Calculated properties

[r2SCAN+rVV10] Ti(OMe)4 adsorbed on bare monoclinic ZrO2(-111), non-dissociative adsorption, θ = 0.75 nm⁻²: shortest bond from adsorbate O to surface Zr = 2.25 Å, shortest bond from adsorbate Ti to surface O = 1.92 Å, largest change in Ti-O bond length on adsorption = 0.132 Å, largest change in C-O bond length on adsorption = 0.019 Å